Simulation summary

crystal  symmetry  theory  remark  compression modulus [GPa]
Pb4SSe2Te  R3m  DFT (PBEsol)  -  53
LaPu2B6C3  R-3m  PET-OMat-S (machine-learned potential)  not the ground state  136
Al8GaInAs8Sb2  C2  PET-OMAD-S (machine-learned potential)  -  62
In2AgSr  R-3m  PET-MAD-S 1.6 (machine-learned potential)  -  39
RhCa2  I4/mcm  DFT (PBEsol)  -  48
Ta2NiS6  C2/m  rVV10  -  48
AlGaNAs  Pmn21  PET-MAD-S 1.6 (machine-learned potential)  -  116
NiPtCo3Fe5  P4mm  EAM (force field)  doubtful: it relaxed to a cell whose proportions differ from the given one's by over 8%  191
MgZr3  Pmmn  PET-OMAD-S (machine-learned potential)  -  80
NiRuW2  I4/mmm  DFT (PBEsol)  -  310
InBa2O4  I4/mmm  DFT (PBEsol)  -  93
Ni3Pt4Fe2  C2/m  DFT (PBEsol)  -  242
Cu4Al3GaSe2Te6  P1  MACE-MPA-0 (machine-learned potential)  -  48
BaAs2Te2Se6  P-1  PET-OMat-S (machine-learned potential)  -  13
ZrPdCoSi2  F222  PET-OMat-S (machine-learned potential)  -  166
Hf2STe3  P-3m1  MACE-MPA-0+D3(BJ) (machine-learned potential)  -  27
Ba8AuIn2  C2/m  PET-MAD-S 1.6 (machine-learned potential)  -  17
GaMnMoC  P-3m1  DFT (PBEsol)  -  189
Sc6SiTe5  C2/m  SevenNet-0 (machine-learned potential)  -  64
SnPb4SSe4  C2/m  DFT (PBEsol)  -  55
Pb6Te3SeBr4  P1  PET-MAD-S 1.6 (machine-learned potential)  -  14
Ti2Nb2GaC3  P63/mmc  DFT (PBEsol)  -  206
Ir5Ti4Sc  P4/mmm  PET-OMAD-S (machine-learned potential)  -  207
Ti2Co5Ag3  P3m1  PET-OMat-S (machine-learned potential)  -  128